DFT results

Cu self-adatom on Cu(100) with 25 at.% Pb in the outermost layer
functional: transition-state theory on RPBE with r2SCAN+rVV10's prefactor
remark: not checked against measurements; the adatom is metastable, as it's lower once it enters or rearranges the surface; the added element's arrangement is assumed
single-path hopping rate in the most favorable direction at 25 °C: 3.6e+06 s⁻¹
single-path hopping rate in the most favorable direction at 100 °C: 5.8e+07 s⁻¹
single-path hopping rate in the most favorable direction at 250 °C: 1.4e+09 s⁻¹
single-path hopping rate in the most favorable direction at 400 °C: 8e+09 s⁻¹

Rh self-adatom on Rh(111) with 25 at.% Al in the outermost layer
functional: transition-state theory on PBEsol
remark: not checked against measurements; the added element's arrangement is assumed
single-path hopping rate in the most favorable direction at 25 °C: 7e+06 s⁻¹
single-path hopping rate in the most favorable direction at 100 °C: 9.1e+07 s⁻¹
single-path hopping rate in the most favorable direction at 250 °C: 1.7e+09 s⁻¹
single-path hopping rate in the most favorable direction at 400 °C: 8.7e+09 s⁻¹

lone Ga adatom on pristine Si(100) (asymmetric dimers, p(2×2) periodicity)
functional: transition-state theory on r2SCAN+rVV10
remark: this method missed its lab check on barriers; may depend on the cell and k-mesh
single-path hopping rate in the most favorable direction at 25 °C: 210000 s⁻¹
single-path hopping rate in the most favorable direction at 100 °C: 6.1e+06 s⁻¹
single-path hopping rate in the most favorable direction at 250 °C: 2.9e+08 s⁻¹
single-path hopping rate in the most favorable direction at 400 °C: 2.4e+09 s⁻¹

a single Ir adatom on one layer of pseudomorphic Cu on Ir(111)
functional: transition-state theory on PBEsol with r2SCAN+rVV10's prefactor
remark: not checked against measurements; the added element's arrangement is assumed; only a scale, as the barrier is under 3 kT
single-path hopping rate in the most favorable direction at 400 °C: 1.4e+11 s⁻¹

single iron adatom on bare TiN(111) ending in Ti
functional: transition-state theory on RPBE with rev-vdW-DF2's prefactor
remark: the same calculation in r2SCAN+rVV10 missed its lab check on barriers; functionals disagree on its spin; the slab's magnetism may be an artefact; only a scale, as the barrier is under 3 kT
single-path hopping rate in the most favorable direction at 250 °C: 1.2e+11 s⁻¹
single-path hopping rate in the most favorable direction at 400 °C: 2.4e+11 s⁻¹

a single Cu adatom on Ru(0001) with Al in a quarter of its top layer
functional: transition-state theory on r2SCAN+rVV10 with PBEsol's prefactor
remark: not checked against measurements; the slab's magnetism may be an artefact; the added element's arrangement is assumed
single-path hopping rate in the most favorable direction at 25 °C: 9e+06 s⁻¹
single-path hopping rate in the most favorable direction at 100 °C: 1e+08 s⁻¹
single-path hopping rate in the most favorable direction at 250 °C: 1.7e+09 s⁻¹
single-path hopping rate in the most favorable direction at 400 °C: 8.1e+09 s⁻¹

a single Cu adatom on Co(0001) with Pb in a quarter of its top layer
functional: transition-state theory on r2SCAN+rVV10 with RPBE's prefactor
remark: not checked against measurements; the added element's arrangement is assumed
single-path hopping rate in the most favorable direction at 25 °C: 23000 s⁻¹
single-path hopping rate in the most favorable direction at 100 °C: 930000 s⁻¹
single-path hopping rate in the most favorable direction at 250 °C: 6.2e+07 s⁻¹
single-path hopping rate in the most favorable direction at 400 °C: 6.3e+08 s⁻¹

Ru adatom on Mo(100)
functional: transition-state theory on RPBE with PBEsol's prefactor
remark: the same calculation in r2SCAN+rVV10 missed its lab check on barriers
single-path hopping rate in the most favorable direction at 25 °C: 1.5e-06 s⁻¹
single-path hopping rate in the most favorable direction at 100 °C: 0.0065 s⁻¹
single-path hopping rate in the most favorable direction at 250 °C: 92 s⁻¹
single-path hopping rate in the most favorable direction at 400 °C: 18000 s⁻¹

F/AlN(10-10) (single adatom, bare surface)
functional: transition-state theory on HSE06//r2SCAN+rVV10 with r2SCAN+rVV10's prefactor
remark: the same calculation in r2SCAN+rVV10 missed its lab check on barriers; the prefactor is assumed, and may be tenfold off
single-path hopping rate in the most favorable direction at 25 °C: 0.57 s⁻¹
single-path hopping rate in the most favorable direction at 100 °C: 310 s⁻¹
single-path hopping rate in the most favorable direction at 250 °C: 430000 s⁻¹
single-path hopping rate in the most favorable direction at 400 °C: 2.4e+07 s⁻¹

W self-adatom on W(110) with 25 at.% Al in the outermost layer
functional: transition-state theory on RPBE with r2SCAN+rVV10's prefactor
remark: not checked against measurements; the added element's arrangement is assumed
single-path hopping rate in the most favorable direction at 25 °C: 5.5e-18 s⁻¹
single-path hopping rate in the most favorable direction at 100 °C: 4.9e-12 s⁻¹
single-path hopping rate in the most favorable direction at 250 °C: 2.9e-05 s⁻¹
single-path hopping rate in the most favorable direction at 400 °C: 0.17 s⁻¹

single Os adatom on monolayer MoS2
functional: transition-state theory on r2SCAN+rVV10
remark: this method missed its lab check on barriers
single-path hopping rate in the most favorable direction at 25 °C: 4.2e-12 s⁻¹
single-path hopping rate in the most favorable direction at 100 °C: 3.9e-07 s⁻¹
single-path hopping rate in the most favorable direction at 250 °C: 0.17 s⁻¹
single-path hopping rate in the most favorable direction at 400 °C: 240 s⁻¹

a single Ru adatom on Ta(110) with Ag in a quarter of its top layer
functional: transition-state theory on r2SCAN+rVV10
remark: not checked against measurements; the added element's arrangement is assumed
single-path hopping rate in the most favorable direction at 25 °C: 6.3e-14 s⁻¹
single-path hopping rate in the most favorable direction at 100 °C: 8.9e-09 s⁻¹
single-path hopping rate in the most favorable direction at 250 °C: 0.0067 s⁻¹
single-path hopping rate in the most favorable direction at 400 °C: 12 s⁻¹